{"formula": "Na2MgGeS4", "sg": "I-4, No. 82", "xc": "rev-vdW-DF2", "net magnetic moment [μB per atom]": 0.00}
{"formula": "HoCu3S3", "sg": "R-3, No. 148", "xc": "r2SCAN+rVV10", "remark": "4f moments left out", "net magnetic moment [μB per atom]": 0.00}